Computed values

With PBEsol, we obtain for Zr2Se in Cmcm (remark: doubtful: the average over energy may be far from the value at the Fermi level itself, and can even change the other way) a density of states within about 0.4 eV of the Fermi energy of 0.591 states/eV per atom.
With HSE06, we obtain for RhCoPt2 in R-3m a largest on-site spin moment of 2.307 μ_B.
Calculations on a Zr atom occupying a Nb lattice site in ordered NbGa1.5Al1.5 in P-4m2 (1/8 substitution) with LDA (remark: doubtful: it includes the strain energy of another functional's geometry) yield a substitution energy of -0.39 eV.
Calculations on HfPt2S3Se3 in Cm with HSE06+D3 yield a cell parameter a of 18.14 Å, a b-axis lattice constant of 3.623 Å, a unit-cell parameter c of 5.910 Å, a mass density of 7.711 g cm⁻³, a mean nearest-neighbour (NN) spacing of 2.443 Å and an angle between the a and c axes of the conventional cell of 91.69 degrees.